PET-OMAD-S (machine-learned potential) gives a (112̄0)-oriented surface of trigonal AlBN₂ [P3m1, #156] (5.7 Å thin film) a surface energy of 0.79 J/m². GGA-PBEsol gives a (001)-oriented surface of B1 magnesium oxide (12.5 Å thin film) (remark: doubtful: it includes the strain energy of another functional's geometry) a surface energy of 0.95 J/m². Measurements on the (001) surface of MgO (Fm-3m) find a surface energy of 1.2 J/m² ((001) face, extrapolated to 0 K, cleavage or contact angle). PET-OMAD-S (machine-learned potential) gives a (101̄0)-oriented surface of 2H-aluminum nitride (8.1 Å thin film) a surface energy of 2.23 J/m². PET-OMat-S (machine-learned potential) gives the (100) surface of Si2CN4 [Aea2] (11.0 Å film) a surface energy of 1.21 J/m². SevenNet-0 (machine-learned potential) predicts that a (100)-oriented surface of orthorhombic PbSn₃O₈ [Cmmm, #65] (6.8 Å thin film) has a surface energy of 0.75 J/m². MACE-MPA-0 (machine-learned potential) gives the (100) surface of TiNbO4 [Cmmm] (6.6 Å film) a surface energy of 0.51 J/m². GGA-PBEsol gives a (010)-oriented surface of CrB-type YGe (10.8 Å thin film) a surface energy of 1.08 J/m². RPBE predicts that the (10-10) surface of CoCu [P63/mmc] (6.4 Å film) (remark: doubtful: it includes the strain energy of another functional's geometry) has a surface energy of 1.92 J/m². r²SCAN gives a (110)-oriented surface of clausthalite (lead selenide) (11.0 Å thin film) (remark: doubtful: it includes the strain energy of another functional's geometry) a surface energy of 0.49 J/m². MACE-MPA-0 (machine-learned potential) predicts that a (112̄0)-oriented surface of CuPt-ordered In₀.₅Ga₀.₅P [R3m, #160] (7.9 Å thin film) has a surface energy of 0.55 J/m². GGA-PBE gives a (110)-oriented surface of cubic potassium hexafluorosilicate (5.7 Å thin film) (remark: doubtful: it includes the strain energy of another functional's geometry) a surface energy of 0.17 J/m². RPBE gives the (100) surface of FeB-type HfSi [Pnma] (3.4 Å film) (remark: doubtful: it includes the strain energy of another functional's geometry) a surface energy of 2.35 J/m². BLYP gives a (100)-oriented surface of orthorhombic BaSi (barium monosilicide) [Cmcm, #63] (7.4 Å thin film) (remark: doubtful: it includes the strain energy of another functional's geometry) a surface energy of 0.80 J/m². GGA-PBEsol gives the (010) surface of GeSi2N4 [P21/m] (7.5 Å film) (remark: doubtful: it includes the strain energy of another functional's geometry) a surface energy of 2.58 J/m². MACE-MPA-0 (machine-learned potential) gives a (100)-oriented surface of orthorhombic ordered W₀.₅Mo₀.₅N [Imm2, #44] (8.5 Å thin film) a surface energy of 2.15 J/m². LDA gives a (010)-oriented surface of orthorhombic ordered Zr₀.₅Ti₀.₅Si₂ [Amm2, #38] (9.0 Å thin film) (remark: doubtful: it includes the strain energy of another functional's geometry) a surface energy of 2.24 J/m². GGA-PBE gives a (001)-oriented surface of C54 titanium disilicide (4.3 Å thin film) (remark: doubtful: it includes the strain energy of another functional's geometry) a surface energy of 1.82 J/m². GGA-PBE predicts that a (101̄1)-oriented surface of rhombohedral Sn₄As₃ [R3̄m, #166] (7.2 Å thin film) has a surface energy of 0.44 J/m². GGA-PBEsol predicts that a (010)-oriented surface of β-tungsten diphosphide (22.3 Å thin film) has a surface energy of 1.71 J/m². LAK gives a (101̄0)-oriented surface of trigonal Li₂ZrF₆ (lithium hexafluorozirconate) [P3̄1m, #162] (12.9 Å thin film) (remark: doubtful: it includes the strain energy of another functional's geometry) a surface energy of 0.45 J/m². r²SCAN predicts that a (001)-oriented surface of monoclinic MnReGe₂ [P2₁, #4] (14.4 Å thin film) (remark: doubtful: it includes the strain energy of another functional's geometry) has a surface energy of 2.13 J/m². LDA predicts that the (110) surface of TaVRu2 [P4/mmm] (6.2 Å film) (remark: doubtful: it includes the strain energy of another functional's geometry) has a surface energy of 3.09 J/m². GGA-PBE predicts that a (001)-oriented surface of rock salt zirconium carbide [Fm3̄m, #225] (14.1 Å thin film) has a surface energy of 1.58 J/m². In experiments on ZrC (Fm-3m), the mean surface energy is 0.9 J/m². r²SCAN predicts that a (110)-oriented surface of cubic Al (aluminum) [Fm3̄m, #225] (14.2 Å thin film) (remark: doubtful: it includes the strain energy of another functional's geometry) has a surface energy of 1.09 J/m². In experiments on Al (fcc, Fm-3m), the mean surface energy is 1.14 J/m². GGA-PBE predicts that a (0001)-oriented surface of rhombohedral Mg (magnesium) [R3̄m, #166] (13.0 Å thin film) (remark: doubtful: it includes the strain energy of another functional's geometry) has a surface energy of 0.54 J/m². As measured, Mg (P63/mmc) has a mean surface energy of 0.79 J/m². BLYP predicts that the (11-20) surface of Cr2AsSb [P-6m2] (7.6 Å film) (remark: doubtful: it includes the strain energy of another functional's geometry) has a surface energy of 0.66 J/m². GGA-PBE gives a (010)-oriented surface of orthorhombic Ta₂VC₃ [Immm, #71] (10.9 Å thin film) (remark: doubtful: it includes the strain energy of another functional's geometry) a surface energy of 1.48 J/m². GGA-PBEsol predicts that the (010) surface of CoNi3Si2 [P21/m] (3.7 Å film) has a surface energy of 2.38 J/m². GGA-PBEsol predicts that a (100)-oriented surface of orthorhombic ordered Nb₀.₅Ta₀.₅ [Cmmm, #65] (4.9 Å thin film) has a surface energy of 2.61 J/m². SevenNet-l3i5 (machine-learned potential) gives a (100)-oriented surface of tetragonal Pd₄S (tetrapalladium sulfide) [P4̄2₁c, #114] (10.2 Å thin film) a surface energy of 1.04 J/m². PET-OMAD-S (machine-learned potential) gives a (010)-oriented surface of orthorhombic MoP₂ (molybdenum diphosphide) [Cmc2₁, #36] (11.1 Å thin film) a surface energy of 1.45 J/m². PBE+D3(BJ) gives the (010) surface of BeHgZnTe3 [Cm] (6.4 Å film) (remark: doubtful: it includes the strain energy of another functional's geometry) a surface energy of 0.51 J/m².